First-principles data

[PET-MAD-S 1.6 (machine-learned potential)] Ni4Se3O (space group I-42m) (remark: doubtful: the cell and its end members may not have kept one structure): energy of mixing from NiO and NiSe in the P42/mmc structure = 169.6 meV/atom
[hybrid DFT (HSE06)] Ni2SeO (space group Fmmm) (remark: doubtful: the cell and its end members may not have kept one structure): energy of mixing from NiO and NiSe in the P42/mmc structure = 343.6 meV/atom
[hybrid DFT (HSE06)] Ni4SeO3 (space group I-42m): energy of mixing from NiO and NiSe in the P42/mmc structure = 253.2 meV/atom